Computed values

Task: estimate the HSE06 on r²SCAN geometries result for an O atom (bonded to 1 In and 2 Ga; 2.52 Å from the defect) at an O vacancy holding two H (charge +2; as one H on metal and a hydroxyl; the missing O was bonded to 2 In and 1 Ga; nearest metals Ga at 1.9 Å, In at 2.0 Å, In at 2.3 Å, Ga at 3.3 Å and Zn at 3.6 Å) in a-InGaZnO4 obtained at a quenching rate of 3 K ps⁻¹ (remark: such values missed their lab check; a learned potential made the glass).
Answer: ¹⁷O NMR quadrupolar coupling parameter C_Q 5.67 MHz